Within PBEsol, CsLiSe (cesium lithium selenide) (P$\bar{6}$m2) is found to have a G$_H$ of 13.95 GPa, a Hill-averaged Young's modulus of 34.69 GPa, a single-crystal elastic constant C11 of 44.13 GPa, a single-crystal elastic constant C12 of 15.65 GPa and a single-crystal elastic constant C13 of 10.05 GPa.
Within PET-OMat-S (machine-learned potential), Ti$_4$AsSiN$_2$ (P$\bar{6}$m2) is found to have a G$_H$ of 80.98 GPa, a Hill-averaged Young's modulus of 209.9 GPa, a single-crystal elastic constant C11 of 234.3 GPa, a single-crystal elastic constant C12 of 108.2 GPa, a single-crystal elastic constant C13 of 150.7 GPa and a single-crystal elastic constant C33 of 285.1 GPa.
CrLi$_2$OCl$_5$ (Cm) was studied in PET-OMat-S (machine-learned potential), where its G$_H$ equals 7.48 GPa, its Hill-averaged Young's modulus equals 19.62 GPa, its ν$_H$ equals 0.311, its polycrystalline P-wave velocity equals 3.631 km s⁻¹, its isotropic aggregate V$_S$ equals 1.903 km s⁻¹ and its elastic Debye temperature θ$_D$ equals 222.4 K.
Within PET-MAD-S 1.6 (machine-learned potential), Hg4S3Te (Amm2) is found to have a G$_H$ of 12.61 GPa, a Hill-averaged Young's modulus of 34.83 GPa, a ν$_H$ of 0.381, a polycrystalline P-wave velocity of 2.955 km s⁻¹, an isotropic aggregate V$_S$ of 1.296 km s⁻¹ and an elastic Debye temperature θ$_D$ of 142.9 K.
TiSe$_2$I$_2$ (C2/m) was studied in PET-OMat-S+D3(BJ) (machine-learned potential), where its G$_H$ equals 10.86 GPa, its Hill-averaged Young's modulus equals 27.48 GPa and its ν$_H$ equals 0.266.
β-SrBr2 (Fm-3m) was studied in PBEsol, where its G$_H$ equals 11.38 GPa, its Hill-averaged Young's modulus equals 30.48 GPa, its single-crystal elastic constant C11 equals 63.04 GPa, its single-crystal elastic constant C12 equals 16.05 GPa, its single-crystal elastic constant C44 equals 6.69 GPa and its maximum phonon frequency at Γ (simulation cell) equals 137.4 cm⁻¹.
intermetallic Y$_3$AgZn$_2$ (P$\bar{3}$m1) was studied in PET-OMAD-S (machine-learned potential), where its G$_H$ equals 27.57 GPa, its Hill-averaged Young's modulus equals 72.24 GPa, its single-crystal elastic constant C11 equals 107.0 GPa, its single-crystal elastic constant C12 equals 45.35 GPa, its single-crystal elastic constant C13 equals 37.97 GPa and its single-crystal elastic constant C33 equals 113.9 GPa.
Within PBEsol, ZrSiC2 (P3m1) is found to have a G$_H$ of 52.08 GPa, a Hill-averaged Young's modulus of 141.3 GPa, a single-crystal elastic constant C11 of 270.2 GPa, a single-crystal elastic constant C12 of 93.91 GPa and a single-crystal elastic constant C13 of 132.0 GPa.